First-principles data

* hexagonal cobalt (P6_3/mmc, no. 194), decohesion at a (0001) layer of tellurium atoms substituting for cobalt, Te areal density 4.78 nm⁻², i.e. 1 per 4 in-plane primitive cells, uncharged cell, interlayer spacing 1.98 Å at the cut: DFT (PBEsol) (remark: not checked against measurements) rigid ΔW_sep per Te atom (doped minus pure crystal) -1.83 eV, σ_max of the rigid traction–separation curve 27.4 GPa, relative change in peak traction with respect to the pure crystal -24.6 %